A neutral S vacancy (site 1 of 3) in a sheet of Bi2Sb2SeS3Te2 (20-atom cell) was studied in GGA-PBE (remark: doubtful), where its ionisation energy equals 5.1 eV.
Within r2SCAN meta-GGA, rammelsbergite (NiAs2) [Pnnm] is found to have a DOS within ~0.2 eV of EF of 0.375 states/eV per atom.
Within GGA-PBE, GaAlSeS2 [Cm] is found to have a CBM effective mass of 0.59 m_e.
ordered Si0.875Ge0.125 [P-43m] was studied in PBE0, where its calculated bandgap energy equals 1.9 eV.
Within WC, orthorhombic indium vanadate is found to have a calculated bandgap energy of 3.1 eV.
Within GGA-PBE, TiTaO4 [P2_1/c] is found to have an enthalpy of formation of -2.8 eV atom⁻¹.
Within PBE+D3(BJ), a neutral S-on-As antisite in a sheet of AsSbSTe2 (under +1.5% of biaxial strain in its plane, 35-atom cell, from the pure elements) (remark: doubtful: it includes the strain energy of another functional's geometry) is found to have a formation energy E_f of 1.0 eV.
Within r2SCAN meta-GGA, a neutral vacancy on the Sb sublattice (V_{Sb}) (site 5 of 6) in InGa3Al2Sb6 [P3m1] (36-atom cell) is found to have a calculated E_gap (HOMO-LUMO) of 0.000 eV.
Cs2S3 [Cmc21] was studied in PBE0@PBE, where its calculated bandgap energy equals 3.1 eV.
Within GGA-PBE, a substitutional Pb impurity at the Ga site (Pb_{Ga}) in zinc blende gallium antimonide (1 in 16) is found to have a lattice parameter a of 6.270 angstrom, an average distance from the dopant site to its 4 nearest neighbors of 2.953 angstrom and a change in cell volume per atom of 2.703 %.
Within GGA-PBEsol, a substitutional Sb impurity at the Si site (Sb_{Si}) (site 4 of 4) in IrPt3Si4 [Pm] (1 in 16) is found to have a DOS within ~0.4 eV of EF of 0.250 states/eV per atom.
Within DFT-LDA, a neutral vacancy on the Sb sublattice (V_{Sb}) in Al3As2Sb [Imm2] (30-atom cell) (remark: doubtful: the moment doesn't fit the electron count, so bands are partly filled on this k-mesh) is found to have a total magnetization of the cell of 0.551 μB and a largest local spin magnetic moment μ_spin of 0.152 μB.
the (110) NbWCr2N2 surface [P4mm] (6.4 Å film) was studied in GGA-PBE (remark: doubtful), where its average nearest-neighbour interatomic distance equals 2.037 angstrom, its slab thickness between the outermost nuclei equals 4.583 angstrom and its minimum atomic pair distance r_min equals 1.957 angstrom.
Within GGA-PBEsol, the (001) surface of Ni2GeSi [P21/m] (5.7 Å film) is found to have an average nearest-neighbour interatomic distance of 2.279 angstrom, a slab thickness between the outermost nuclei of 4.415 angstrom and a minimum atomic pair distance r_min of 2.248 angstrom.
A substitutional Zn impurity at the Si site (Zn_{Si}) in B20 cobalt monosilicide (1 in 16) was studied in vdW-DF-C09, where its calculated E_gap (HOMO-LUMO) equals 0.000 eV.
Within DFT-LDA, a sheet of β-GaS [P63/mmc] (2 layers) is found to have a directionally averaged hole effective mass (harmonic mean) of 3.233 m_e.
Within r2SCAN meta-GGA, a substitutional In impurity at the Zn site (In_{Zn}) (site 2 of 2) in 4H-zinc sulfide [P6_3mc] (25% In) is found to have a lattice parameter a of 3.846 angstrom, a c-axis lattice parameter of 13.53 angstrom, an average distance from the dopant site to its 4 nearest neighbors of 2.673 angstrom and a change in cell volume per atom of 10.64 %.
SnPtSe4 [C2/m] was studied in GGA-PBE, where its DOS within ~0.2 eV of EF equals 0.114 states/eV per atom.
Within HSE06 hybrid DFT, ordered MoSe0.5Te1.5 [Pmn2_1] is found to have a calculated bandgap energy of 1.1 eV.
Within r2SCAN meta-GGA, the (100) ordered HfGe0.5Si1.5 surface [C2] (4.4 Å film) is found to have an E_vac − EF of 4.2 eV.
Within GGA-PBE, a neutral H interstitial in HfTiO4 [I-4m2] (30-atom cell) is found to have a calculated largest eigenvalue gap in the neighborhood of the Fermi level of 1.230 eV and a calculated E_gap (HOMO-LUMO) of 0.856 eV. Experimentally, HfTiO4 (orthorhombic, Pbcn) has an optical gap of 3.42 eV (film, annealed, indirect allowed transition, XPS Hf:Ti 0.38:0.62, optical absorption).
Within HSE06 hybrid DFT, a two-dimensional (2D) nanosheet of SnBiSbSe4 [R3m] (2 layers) (remark: doubtful) is found to have a conduction band minimum below the vacuum level of 5.1 eV.
Within SevenNet-l3i5+D3(BJ) (machine-learned potential), Ga6TeSe5 [Cm] is found to have a bulk modulus B of 28 GPa.
Within HSE06@PBE, a sheet of Ge2SeS is found to have a calculated bandgap energy of 1.9 eV.